{"compound": "substrate-free Hf₀.₅Zr₀.₅O₂ film 6 cation layers thick, cut parallel to the (101) plane of the tetragonal P42/nmc crystal", "system": "indexed on a 3.6 × 3.6 × 5.2 Å cell, Hf and Zr in alternate planes, bare, doped with 1 Ce for Hf per 45 Å² cell, dopants in the middle layers", "method": "r2SCAN on r2SCAN+rVV10 geometries", "remark": "not checked against measurements", "energy of solution per Ce ion, fluorite CeO₂ taken up, monoclinic HfO₂ given off [eV per Ce]": 0.277, "magnitude of the doping-induced change in the vacuum-level step [eV]": 0.00}